Calculated properties

Formula & Space group & System & Functional & Remark & Result \\
\hline
Pd4Te & Fdd2 & (010) surface, 13.2 Å film & vdW-DF-cx & - & density of states within about 0.2 eV of the Fermi level 0.680 states/eV per atom \\
Pd4NiAl5 & P4/mmm & (110) surface, 6.3 Å film & PBEsol & - & density of states within about 0.2 eV of the Fermi level 0.424 states/eV per atom \\
iridium nickel antimonide (IrNi2Sb6) & No. 162 & (10-11) face, 11.3 Å film & r2SCAN & - & density of states within about 0.2 eV of the Fermi level 0.415 states/eV per atom \\
cobalt digermanide(101) & No. 140 & 5.6 Å film & r2SCAN & - & density of states within about 0.2 eV of the Fermi level 0.507 states/eV per atom \\
intermetallic LaRh2Zn5(010) & No. 71 & 3.7 Å film & HSEsol & doubtful & density of states within about 0.2 eV of the Fermi level 0.336 states/eV per atom \\
nickel germanide (Ni3Ge4) & No. 12 & (001) face, 9.3 Å film & LDA & - & density of states within about 0.2 eV of the Fermi level 0.546 states/eV per atom \\
intermetallic Pt4Ag & - & (101)-cut slab, about 10 Å thick ({531} on the underlying cubic axes), with Rh for the outermost Pt & r2SCAN & - & density of states within about 0.2 eV of the Fermi level 1.061 states/eV per atom; spin polarisation near the Fermi level -7.03 % \\
intermetallic SrMgCu2Ga2(11-20) & No. 164 & 4.3 Å film & PBEsol & - & density of states within about 0.2 eV of the Fermi level 0.375 states/eV per atom \\
La2RhAs2 & P63/mmc & (11-20) surface, 8.5 Å film & HSE12 & - & density of states within about 0.2 eV of the Fermi level 0.436 states/eV per atom \\
VTeSe4 & No. 2 & 2D sheet, 2 layers & rVV10 & - & density of states within about 0.2 eV of the Fermi level 0.308 states/eV per atom \\
Ti4C2AsP(11-20) & No. 187 & 6.3 Å film & HSE06 & - & density of states within about 0.2 eV of the Fermi level 0.455 states/eV per atom \\
intermetallic Ca2CuAl3(10-10) & No. 194 & 14.5 Å film & SCAN+rVV10 & - & density of states within about 0.2 eV of the Fermi level 0.455 states/eV per atom \\
intermetallic Ag8Al(100) & No. 139 & 4.3 Å film & AM05 & doubtful & density of states within about 0.2 eV of the Fermi level 0.233 states/eV per atom \\
Co2Ni & I4/mmm & - & PBEsol & - & density of states within about 0.2 eV of the Fermi level 1.097 states/eV per atom; mean Fermi velocity 3.130 10⁵ m/s; spin polarisation near the Fermi level -72.85 %; largest spin moment on one atom 1.709 μB \\
TaGeTe4 & Cmc21 & sheet, 1 layer & rVV10 & doubtful & density of states within about 0.2 eV of the Fermi level 0.481 states/eV per atom \\
HfZrCoAs & P21/m & (100) surface, 9.9 Å film & r2SCAN & - & density of states within about 0.2 eV of the Fermi level 0.666 states/eV per atom \\
intermetallic Ta2RuPt(100) & No. 139 & 8.1 Å film & MS0 & - & density of states within about 0.2 eV of the Fermi level 0.970 states/eV per atom \\
Pt5Sn & C2/m & (100) surface, 8.3 Å film & r2SCAN & - & density of states within about 0.2 eV of the Fermi level 0.950 states/eV per atom \\
intermetallic YScZnIn(110) & No. 216 & 10.0 Å film & MS1 & - & density of states within about 0.2 eV of the Fermi level 0.891 states/eV per atom \\
La2Sc4Ge3O2 & I4/mmm & (101) surface, 8.4 Å film & LDA & - & density of states within about 0.2 eV of the Fermi level 0.645 states/eV per atom \\
Hf3Co2Zn3 & P-62m & (10-10) surface, 17.4 Å film & PBEsol & - & density of states within about 0.2 eV of the Fermi level 0.700 states/eV per atom \\
VW2CN2(11-20) & No. 187 & 5.7 Å film & PBEsol & - & density of states within about 0.2 eV of the Fermi level 0.540 states/eV per atom \\
intermetallic Cu7Al6(10-11) & No. 166 & 8.3 Å film & SOGGA & - & density of states within about 0.2 eV of the Fermi level 0.348 states/eV per atom \\
intermetallic Ba2Cu4Zn5(001) & No. 12 & 18.7 Å film & r2SCAN & - & density of states within about 0.2 eV of the Fermi level 0.475 states/eV per atom \\
intermetallic TiRh2Al & No. 139 & - & mBEEF & - & density of states within about 0.2 eV of the Fermi level 0.315 states/eV per atom; mean Fermi velocity 5.494 10⁵ m/s \\
BaSbAs(11-20) & No. 156 & 7.2 Å film & r2SCAN & - & density of states within about 0.2 eV of the Fermi level 0.427 states/eV per atom \\
intermetallic Sc3Rh2 & - & (0001)-cut slab, about 11 Å thick, with Hf for the outermost Sc & HSE06 & - & density of states within about 0.2 eV of the Fermi level 0.588 states/eV per atom \\
intermetallic MgRu2Sn2 & No. 127 & - & r2SCAN & - & density of states within about 0.2 eV of the Fermi level 0.364 states/eV per atom \\
intermetallic BaLa3 & No. 166 & - & AM05 & - & density of states within about 0.2 eV of the Fermi level 1.513 states/eV per atom; mean Fermi velocity 2.857 10⁵ m/s \\
Sc2ZrPd3 & P4/mmm & (110) surface, 4.6 Å film & HSE06 & - & density of states within about 0.2 eV of the Fermi level 0.684 states/eV per atom \\
ordered AgBr0.5Cl1.5 & No. 6 & 2D sheet, 3 layers & HSE06+D3(BJ) & - & density of states within about 0.2 eV of the Fermi level 0.684 states/eV per atom \\
intermetallic MgZnIn(11-20) & No. 187 & 13.9 Å film & mTASK & - & density of states within about 0.2 eV of the Fermi level 0.351 states/eV per atom \\